Compound; Symmetry; Theory; E_form [eV atom⁻¹]
Bi2CeCs3S6; C2/m; r2SCAN+rVV10; -1.34